Simulation summary

Within PBEsol, RbZn4P3 (space group R-3m, #166) is found to have a theoretical band gap Eg of 0.26 eV.
Within r2SCAN, NaCuMnSe2 (space group Cm) is found to have a minimum first-shell distance around Cu of 2.484 Å and a maximum distance from Cu to its first-shell neighbors of 2.922 Å.
Fe5GaSi2 (space group I4/mmm) was studied in PET-OMat-S (machine-learned potential), where its ΔHf equals -0.28 eV atom⁻¹.
Th2FeSnN2As2 (space group P-4m2, #115) was studied in r2SCAN, where its volume equals 19.7 A^3/atom.